Computed values

SevenNet-l3i5 (machine-learned potential) predicts that Cd2HgZnS4 [P3m1] (-3% strain along [11-20], no Poisson relaxation) has a strain energy per atom of 5.332 meV/atom and a longitudinal stress in uniaxial tension (+) or compression (−) of -2.329 GPa.

GFN1-xTB (tight binding) gives Al2Ga2P3As [Pm] (+0.8% uniaxial strain parallel to [100]) a strain energy per atom of 0.563 meV/atom and a longitudinal stress in uniaxial tension (+) or compression (−) of 0.997 GPa.

MACE-MPA-0 (machine-learned potential) predicts that PbCdSSe [R3m] (+2% uniaxial strain along [0001]) has a strain energy per atom of 1.587 meV/atom and a longitudinal stress in uniaxial tension (+) or compression (−) of 1.033 GPa.

MACE-MPA-0 (machine-learned potential) gives GaAlP2 [P3m1] (+3% uniaxial strain along [0001], other dimensions held) a strain energy per atom of 10.51 meV/atom and a longitudinal stress in uniaxial tension (+) or compression (−) of 5.219 GPa.

MACE-MPA-0 (machine-learned potential) gives Cs2LiInCl6 [P4/mmm] (+1.6% (001) biaxial strain) a strain energy per atom of 1.968 meV/atom and a mean in-plane stress σ_∥ (positive = tensile) of 0.606 GPa.

DFT (PBEsol) gives Sn3SeTe2 [P-3m1] (+2.4% (0001) biaxial strain) a strain energy per atom of 6.982 meV/atom and a mean in-plane stress σ_∥ (positive = tensile) of 1.558 GPa.

PET-OMat-S (machine-learned potential) gives Fe6CoPdNi2 [P4mm] (+1.5% uniaxial strain parallel to [100]) a strain energy per atom of 0.716 meV/atom and a longitudinal stress in uniaxial tension (+) or compression (−) of 1.306 GPa.

PET-OMat-S (machine-learned potential) predicts that Cd5Al3 [Amm2] (-1.5% biaxial strain in (001), no Poisson relaxation) has a strain energy per atom of 4.180 meV/atom and a mean in-plane stress σ_∥ (positive = tensile) of -2.188 GPa.

PET-MAD-S 1.6 (machine-learned potential) predicts that PdAu [R-3m] (+2.4% biaxial strain in the (10-10) plane) has a strain energy per atom of 7.841 meV/atom and a mean in-plane stress σ_∥ (positive = tensile) of 3.317 GPa.

optB88-vdW predicts that TaNbN2 [P-6m2] (-1% uniaxial strain parallel to [0001]) has a strain energy per atom of 2.675 meV/atom and a longitudinal stress in uniaxial tension (+) or compression (−) of -7.541 GPa.

PET-OMat-S (machine-learned potential) predicts that Sc6NiTe2 [P-62m] (-2.4% strain along [11-20], no Poisson relaxation) has a strain energy per atom of 4.903 meV/atom and a longitudinal stress in uniaxial tension (+) or compression (−) of -3.072 GPa.

MACE-MPA-0 (machine-learned potential) predicts that WO3 [Cmcm] (+1.2% uniaxial strain parallel to [001]) has a strain energy per atom of 2.810 meV/atom and a longitudinal stress in uniaxial tension (+) or compression (−) of 5.222 GPa.

PET-OMAD-S (machine-learned potential) gives ScTlS2 [P63/mmc] (+1% (10-10) biaxial strain) a strain energy per atom of 1.515 meV/atom and a mean in-plane stress σ_∥ (positive = tensile) of 1.090 GPa.

DFT (PBE) gives GeWO5 [Pmma] (+0.5% uniaxial strain along [100]) a strain energy per atom of 0.185 meV/atom and a longitudinal stress in uniaxial tension (+) or compression (−) of 1.286 GPa.

DFT (PBE) gives LiCdPO4 [I-4] (+1.6% biaxial strain in the (110) plane) a strain energy per atom of 1.522 meV/atom and a mean in-plane stress σ_∥ (positive = tensile) of 1.301 GPa.

GFN1-xTB (tight binding) gives Ga3AlN4 [Cm] (-3% biaxial strain in (010), no Poisson relaxation) a strain energy per atom of 18.21 meV/atom and a mean in-plane stress σ_∥ (positive = tensile) of -8.111 GPa.

PET-OMAD-S (machine-learned potential) predicts that CoNi3Si8 [Pmmm] (+2% biaxial strain in (001), no Poisson relaxation) has a strain energy per atom of 11.20 meV/atom and a mean in-plane stress σ_∥ (positive = tensile) of 6.629 GPa.

revPBE gives half-Heusler YNiBi (+3% (001) biaxial strain) a strain energy per atom of 21.87 meV/atom and a mean in-plane stress σ_∥ (positive = tensile) of 4.811 GPa.

DFT (PBEsol) gives Zn5Se2Te3 [R3m] (-3.6% (0001) biaxial strain) a strain energy per atom of 25.29 meV/atom and a mean in-plane stress σ_∥ (positive = tensile) of -4.473 GPa.

DFT (PBE) predicts that PbTiO3 [Amm2] (+1.5% biaxial strain in the (001) plane, other dimensions held) has a strain energy per atom of 5.007 meV/atom and a mean in-plane stress σ_∥ (positive = tensile) of 4.345 GPa.

PET-OMat-S+D3(BJ) (machine-learned potential) predicts that Cd2HgS3 [I-4m2] (-1% biaxial strain in the (001) plane) has a strain energy per atom of 0.704 meV/atom and a mean in-plane stress σ_∥ (positive = tensile) of -0.443 GPa.

DFT (PBEsol) predicts that Sn3GeSi2N8 [Pm] (+1% biaxial strain in the (001) plane) has a strain energy per atom of 1.451 meV/atom and a mean in-plane stress σ_∥ (positive = tensile) of 1.880 GPa.

MACE-MPA-0 (machine-learned potential) predicts that CdZnTi2O6 [R3] (+1% biaxial strain in (0001), no Poisson relaxation) has a strain energy per atom of 2.956 meV/atom and a mean in-plane stress σ_∥ (positive = tensile) of 4.049 GPa.

GFN1-xTB (tight binding) predicts that 2H-WSe2 (+0.8% uniaxial strain parallel to [1-100]) has a strain energy per atom of 0.662 meV/atom and a longitudinal stress in uniaxial tension (+) or compression (−) of 1.389 GPa.

GFN1-xTB (tight binding) predicts that rutile (TiO2) (+1% uniaxial strain parallel to [001]) has a strain energy per atom of 0.713 meV/atom and a longitudinal stress in uniaxial tension (+) or compression (−) of 2.410 GPa.

PET-OMAD-S+D3(BJ) (machine-learned potential) predicts that In3NAs2 [Imm2] (+1% (001) biaxial strain) has a strain energy per atom of 1.183 meV/atom and a mean in-plane stress σ_∥ (positive = tensile) of 0.809 GPa.

DFT (PBEsol) predicts that ZrVWC2 [R3m] (+1.2% (0001) biaxial strain) has a strain energy per atom of 4.236 meV/atom and a mean in-plane stress σ_∥ (positive = tensile) of 4.736 GPa.

CHGNet 0.3.0 (machine-learned potential) predicts that CdZnSSe [P3m1] (+2% biaxial strain in the (0001) plane, other dimensions held) has a strain energy per atom of 7.027 meV/atom and a mean in-plane stress σ_∥ (positive = tensile) of 2.079 GPa.

PBE+D3(BJ) predicts that Fe4AsPCl2 [P4mm] (+3% (001) biaxial strain) (remark: doubtful) has a strain energy per atom of 13.60 meV/atom.

MACE-MPA-0 (machine-learned potential) gives Cu2InAlO4 [R-3m] (+2% uniaxial strain parallel to [0001]) a strain energy per atom of 4.739 meV/atom and a longitudinal stress in uniaxial tension (+) or compression (−) of 6.155 GPa.

PET-MAD-S 1.6 (machine-learned potential) gives CdHgZnS3 [Imm2] (+2.25% shear strain between [001] and [100]) a strain energy per atom of 1.107 meV/atom and a shear stress of 0.662 GPa.

DFT (PBEsol) gives Au4InBi [R3] (+1.5% uniaxial strain parallel to [0001]) a strain energy per atom of 0.759 meV/atom and a longitudinal stress in uniaxial tension (+) or compression (−) of 0.741 GPa.